rhombohedral Sr6BiAl(BO3)6 (R-3) / r2SCAN shifted to the HSE06 gap / threshold energy for direct absorption of 1 per micrometer: 5.59 eV / calculated energy difference ΔE (absorption onset minus band gap): 0.03 eV / threshold energy for direct absorption of 10 per micrometer: 5.63 eV / linear absorption coefficient (direct transitions, 589 nm): 0.00 per μm / ideal PCE at 0.5 μm absorber thickness (direct transitions only): 0.0 %
La3Pd2Al7 (R-3m) / r²SCAN / electric field gradient V_zz at Pd: -2.31 ×10²¹ V/m² / η of the EFG at Pd: 0.00 / magnitude of C_Q(Pd): 36.8 MHz / highest NQR transition frequency for Pd: 11.1 MHz
monoclinic ScSbO4 (P21/c) / HSE / calculated smallest direct band-gap energy E_g,dir: 4.09 eV / calculated band gap with SOC: 4.09 eV / calculated min. direct gap (incl. SOC): 4.09 eV
KFeF4 (Pnma) / HSE / calculated smallest direct band-gap energy E_g,dir: 4.93 eV
rhombohedral RbV(SO4)2 (R-3) / r2SCAN+U / electron effective mass in the ab plane: 5.8 m0
Zr6CoPd2 (P-62m) / r²SCAN / CIELAB lightness: 82 / CIELAB a*: -1 / colour coordinate b*: 5 / CIE 1976 a,b chroma: 6
orthorhombic Ba5In4Te4Se7 (Imm2) / r2SCAN+rVV10 / heat of formation: -1.51 eV per atom
orthorhombic lithium metaantimonate (Pnna) / HSE / calculated smallest direct band-gap energy E_g,dir: 4.28 eV / calculated band gap with SOC: 4.29 eV / calculated min. direct gap (incl. SOC): 4.29 eV